DFT results

According to TM, cubic NaSrBi intermetallic (F$\bar{4}$3m, No. 216) has a formation energy of -0.66 eV/atom.
According to r2SCAN+rVV10, tetragonal Cr$_{7}$Ir intermetallic (I4/mmm, No. 139) (remark: doubtful) has a formation energy of 0.00 eV/atom.
At the HSE06 hybrid DFT level, rhombohedral BaZn intermetallic (R$\bar{3}$m, No. 166) (remark: doubtful: it includes the strain energy of another functional's geometry) shows a formation energy of -0.17 eV/atom.
At the MS1 level, C3Si4Ge7 (R3m) (remark: doubtful: it includes the strain energy of another functional's geometry) shows a formation energy of 0.48 eV/atom.
At the HSE06 hybrid DFT level, Fr4Br3I (Cmmm) shows a formation energy of -1.83 eV/atom.
At the GGA-PBEsol level, cubic Cd$_{4}$O$_{8}$SiSn (F$\bar{4}$3m, No. 216) shows a formation energy of -1.51 eV/atom.
According to SCAN, WPtS3Te (P3m1) (remark: doubtful: it includes the strain energy of another functional's geometry) has a formation energy of -0.34 eV/atom.
At the WC level, cubic MgPd$_{2}$Ga intermetallic (Fm$\bar{3}$m, No. 225) shows a formation energy of -0.72 eV/atom.
At the r2SCAN+rVV10 level, rhombohedral molybdenum vanadium sulfide (MoV$_{2}$S$_{6}$) (R$\bar{3}$, No. 148) shows a formation energy of -0.99 eV/atom.
According to r2SCAN meta-GGA, CsKHgO2 (I4mm) has a formation energy of -1.14 eV/atom.
At the DFT-LDA level, rhombohedral yttrium(III) selenide (R$\bar{3}$c, No. 167) (remark: doubtful: it includes the strain energy of another functional's geometry) shows a formation energy of -1.87 eV/atom.
In the lab, AlAsO4 (P3121) shows a formation enthalpy of -1431.1 kJ/mol, or -2.4721 eV/atom (298.15 K). At the AM05 level, cubic aluminum arsenate (Fd$\bar{3}$m, No. 227) shows a formation energy of -1.48 eV/atom.
According to HSE06 hybrid DFT, full-Heusler AuBa$_{2}$Sb (remark: doubtful: it includes the strain energy of another functional's geometry) has a formation energy of -1.04 eV/atom.
According to GGA-PBEsol, Ga8P7As (R3m) has a formation energy of -0.39 eV/atom.
At the rev-vdW-DF2 level, ZrAuPb (P-6m2) shows a formation energy of -0.16 eV/atom.
At the HSE06 hybrid DFT level, AuGa4AlSb6 (P3m1) (remark: doubtful: it includes the strain energy of another functional's geometry) shows a formation energy of -0.16 eV/atom.